First-principles data

pair of neutral He and Sb atoms in vacuum, energies in the center-of-mass system, classical scattering by the repulsive branch of the lowest state identified / scalar-relativistic r2SCAN (remark: not checked against measurements) / diffusion cross section at 100 eV: 1.82 Å² / diffusion cross section at 300 eV: 0.900 Å² / diffusion cross section at 1000 eV: 0.363 Å² / diffusion cross section at 3000 eV: 0.135 Å²
gas-phase reaction SiH3(OCH2CF3) → SiH2 + CF3CH2OH / ωB97M-V//PBE0-D3(BJ) (remark: not checked against measurements) / enthalpy of reaction at 298 K: 304.0 kJ mol⁻¹ / reaction Gibbs energy, Δ<sub>r</sub>G, at T = 298 K and p = 1 bar: 256 kJ mol⁻¹ / reaction Gibbs energy, Δ<sub>r</sub>G, at T = 500 K and p = 1 bar: 222 kJ mol⁻¹ / reaction Gibbs energy, Δ<sub>r</sub>G, at T = 700 K and p = 1 bar: 188 kJ mol⁻¹
diamond cubic Si (Fd-3m), Ga on Si's site next to a vacancy of Si, net spin 0 μB at charge +1 and 1 μB at charge 0 / DD-r2SCAN (remark: the carrier changes its orbital on the way; such barriers missed their lab check, and real ones can be far lower) / nonradiative electron capture barrier in the Marcus approximation, charge state +1 before capture: 1.38 eV / classical hole capture barrier at charge 0 from the configuration coordinate diagram: 0.03 eV / hole capture barrier from Marcus theory (initial charge state 0): 0.03 eV
splitting of Ir(CH<sub>3</sub>)(CO)<sub>3</sub>* into Ir(CO)<sub>3</sub>* + CH<sub>3</sub>* on the mixed aluminum/iridium-terminated IrAl(110) surface / r2SCAN+rVV10//rev-vdW-DF2 (remark: the same calculation in rev-vdW-DF2 missed its lab check) / activation barrier relative to the adsorbed reactant: 1.10 eV